| Crystal | Case | Functional | Remark | ΔE‡ (forward) [eV] | Reverse activation energy [eV] |
|---|---|---|---|---|---|
| near-interface V_O for SiO₂ on the polar c-plane faces of 4H-SiC | 3.5 Å into the amorphous SiO2 from interface 1, the Si face, (0001), of 4H-SiC against SiO2, total charge 0, reaction: Si-Si + NH3 → Si-NH2 + H-Si | HISS | one path at one site in one model; the bonds that change differ from those named; more than one step, with one saddle converged; not checked against measurements | 3.86 | 4.45 |